First-principles data

Within PBEsol, MnCo2Al intermetallic (space group Fm-3m) ((001) plane strained biaxially by -0.75%) is found to have an average volume per atom of 11.1 A^3/atom.

SrMgAuSi2 (space group I-4m2) was studied in PBEsol, where its average volume per atom equals 20.1 A^3/atom.